Computed values

| Formula | Space group | Case | Method | Surface energy [J m-2] |
|---|---|---|---|---|
| tetragonal trirutile CrTa2O6 | - | (100) facet, terminated by 3 O over CrTa2 | r²SCAN | 1.2 |
| triclinic CoC8O4F4·4H2O | P-1 | (101) facet, terminated by H (out of OH) over O (out of OH) and H | r2SCAN+U+rVV10 | 0.2 |
| orthorhombic YGe | Pnma | (210) facet, terminated by Ge over Y | r²SCAN | 1.0 |
| hexagonal FeInO3 | P63/mmc | (10-11) surface, ending in half a plane of O over half a plane of FeO, half a plane of In, half a plane of FeO, half a plane of O and In | r2SCAN+U | 1.5 |
| tetragonal DyCr2Si2 | I4/mmm | (101) facet, terminated by half a plane of Dy over Cr | r²SCAN | 2.0 |
| tetragonal DyNi2Ge2 | I4/mmm | (103) facet, terminated by Ni over Ge | r²SCAN | 1.2 |
| tetragonal AgCu2MnSe4 | I-42m | (101) facet, terminated by half a plane of Ag over Se | r²SCAN | 0.4 |
| rhombohedral Ba2CaB6O12 | R-3c | (10-14) facet, terminated by O (out of BaO) over Ba (out of BaO) and B | r²SCAN | 0.6 |
| orthorhombic ScTi3N4 | Cmmm | (110) facet, terminated by half a plane of ScTi over 2 N | r²SCAN | 3.0 |
| tetragonal Cd2SeS | I-42d | (102) facet, terminated by Cd2SeS over Cd2SeS | r2SCAN+rVV10 | 0.5 |
| BaIr2Si9 | C2/c | (111) surface, ending in BaSi over 4 Si | r²SCAN | 1.2 |
| monoclinic VP4 | C2/c | (110) facet, terminated by half a plane of P over P | r²SCAN | 1.1 |
| monoclinic BaAgScTe3 | P2_1/m | (001) facet, terminated by Te over Te and Sc | r2SCAN+rVV10 | 0.4 |
| monoclinic CsSbSe2 | P2_1/c | (110) facet, terminated by CsSe over SbSe | r2SCAN+rVV10 | 0.2 |
| tetragonal HoMn2Ge2 | I4/mmm | (101) facet, terminated by Ge over Mn | r²SCAN | 1.4 |
| LiErGe | P-62m | (10-10) surface, ending in Er over Ge | r²SCAN | 1.4 |
| orthorhombic PtSn4 | Ccce | (110) facet, terminated by Sn over Sn and Pt | r²SCAN | 0.6 |
| Ba3ZnTa2O9 | P-3m1 | (10-11) surface, ending in half a plane of ZnO2 over BaO | r²SCAN | 1.2 |
| monoclinic Sc2Rh2Ga3 | C2/m | (010) facet, terminated by Sc2Rh2Ga3 over Sc2Rh2Ga3 | r²SCAN | 1.6 |
| Cu2UO2(PO4)2 | C2/m | (100) surface, ending in half a plane of Cu over 2 O | r²SCAN | 0.6 |
| Ni7PdSi8 | P-1 | (001) surface, ending in Ni3PdSi4 over Ni4Si4 | r²SCAN | 1.8 |
| Cu3Au-type TiIr3 | - | (111) facet, terminated by TiIr3 over TiIr3 | r²SCAN | 2.7 |
| triclinic C34H18O20Sr5 | P-1 | (001) facet, terminated by 2 H over half a plane of H, 2 C and 2 C | r2SCAN+rVV10 | 0.1 |
| tetragonal SrAg2Ge2 | I4/mmm | (001) facet, terminated by half a plane of Ag over Ge | r²SCAN | 1.0 |